Computed values

Formula & Space group & Case & Functional & Density of states within about 0.2 eV of the Fermi energy [states/eV per atom] \\
\hline
ScGe & Pnma & (001) surface, 8.1 Å film & GGA-PBEsol & 0.916 \\
orthorhombic intermetallic NbW₂Mo(010) surface & Immm & 6.7 Å slab & HISS & 0.741 \\